[HSE06 hybrid DFT] ScBN2 [P3m1], (11-20) surface, 4.6 Å film: ionization energy = 3.7 eV
[r²SCAN+rVV10] AuCoF6 [P-1]: lattice parameter a = 4.854 Å, lattice parameter b = 4.904 Å, cell parameter along the c axis = 5.336 Å, volumetric mass density = 5.969 g/cm3, mean NN distance = 1.880 Å, Co–neighbour distance averaged over the 2 closest atoms = 1.757 Å
[r²SCAN+D3(BJ)] Ga2TeSe, neutral V_Se defect in a sheet, relative to the pure elements, supercell of 32 atoms (remark: doubtful: it includes the strain energy of another functional's geometry): energy of formation = 3.1 eV
[SCAN+rVV10] ScNi3Ga2 [P63/mmc, No. 194]: computed band gap = 0.0 eV
[WC] MgZr4Cu [P4/mmm, No. 123], neutral Zr_Cu defect, relative to the pure elements, supercell of 24 atoms (remark: doubtful: it includes the strain energy of another functional's geometry): energy of formation = 1.5 eV
[SOGGA] BeCu2I4 [I-42m], Mg substituting for Cu, 1 in 10: net spin magnetisation per cell = 0.925 μ_B, maximum spin magnetic moment on a single atom = 0.145 μ_B
[PBEsol+DMFT] Rh2InP [Pmmn, No. 59]: computed band gap = 0.0 eV
[HSE06+D3(BJ)] InSe3 [P1], Bi substituting for Se (site 6 of 6), 2.78% Bi: computed largest Eg near the Fermi energy = 0.896 eV, computed E_LUMO − E_HOMO = 0.896 eV, net spin magnetisation per cell = 1 μ_B, maximum spin magnetic moment on a single atom = 0.305 μ_B
[HSE06 hybrid DFT] Sn3Ge3Se5Te [P3m1, No. 156]: computed largest Eg near the Fermi energy = 0.383 eV, computed E_LUMO − E_HOMO = 0.383 eV
[vdW-DF2] CaAu2Al(100) surface [Pnma, No. 62], 11.2 Å thick layer: work function Φ = 4.5 eV
[TM] perovskite ZnGeO3 [Pnma, No. 62], Pb_Ge defect, 1 out of 8: computed largest Eg near the Fermi energy = 1.727 eV, computed E_LUMO − E_HOMO = 1.727 eV
[r2SCAN meta-GGA] Ta2Pt4Ni3 [C2/m], (001) surface, 22.6 Å film: specific surface energy = 2.6 J/m²
[HSE06 hybrid DFT] Ti5Ge3 [Fmmm, No. 69], neutral V_Ti defect (11-fold site), 32-site supercell: electronic density of states near the Fermi level (within about 0.4 eV) = 0.712 states/eV per atom
[r2SCAN meta-GGA] Li2TlAsSe2S2 [Fmm2, No. 42]: formation enthalpy = -0.7 eV per atom
[rVV10] CaCdI4 [C2/m, No. 12]: computed direct gap Eg,dir = 1.891 eV
[optB88-vdW] Bi3PS3 [P21/m, No. 11], neutral V_Bi defect (next to 3 P and 3 S), 28-site supercell: computed largest Eg near the Fermi energy = 0.675 eV, computed E_LUMO − E_HOMO = 0.000 eV
[PET-OMat-S (machine-learned potential)] RbTlCdSe2 [C2/m, No. 12], As_Se defect (3-fold site), 1 out of 12: substitution energy = 2.0 eV
[r2SCAN meta-GGA] LaInF6 [Fm-3m], S substituting for F, 1 in 24 (remark: doubtful: the cells may differ in a second way, such as a distortion that only some of them made, so their differences needn't come from the stated change): per-atom volume change ΔV/V0 = -6.034 %
[GGA-PBEsol] CoCrAs2(100) surface [Pmn21, No. 31], 6.9 Å thick layer: total magnetic moment per atom = 0.6 μ_B/atom
[HISS+SOC] Tl4InBr5 [I4/m], (110) surface, 22.0 Å film: ionization energy = 5.6 eV
[r²SCAN+D3(BJ)] TiCu2Sb [P4/mmm, No. 123], Ge_Sb defect, 1 out of 8: electronic density of states near the Fermi level (within about 0.4 eV) = 0.443 states/eV per atom
[r2SCAN meta-GGA] In3Ga4AlSb8 [Pm, No. 6]: lattice parameter a = 7.726 Å, lattice parameter b = 4.449 Å, cell parameter along the c axis = 14.76 Å
[r²SCAN+SOC] In2GaP2Sb(010) surface [Cm, No. 8], 8.4 Å thick layer: ionization energy = 5.1 eV
[GGA-PBEsol] CrRhAs [P31m, No. 157], Mo_Cr defect, 1 out of 9 (remark: not the ground state): electronic density of states near the Fermi level (within about 0.4 eV) = 0.841 states/eV per atom, spin polarisation in the vicinity of the Fermi level = 28.67 %, net spin magnetisation per cell = 24.85 μ_B, maximum spin magnetic moment on a single atom = 3.068 μ_B